First-principles data

Within vdW-DF3-opt1, a (100)-oriented surface of tetragonal Zr₂PtNi₂ [P4/mbm, No. 127] (10.3 Å thick) is found to have a density of states within about 0.2 eV of the Fermi level of 0.756 states/eV per atom.